Simulation summary

DFT (PBEsol) gives Mg at a Σ = 11 (113)[1-10] symmetric tilt GB in body-centred cubic Mo (one solute atom per 0.99 nm²) (remark: the same calculation in r2SCAN missed its lab check) a min E_seg vs. substitutional solute in bulk Mo (E_seg < 0: segregation favored) of -1.10 eV.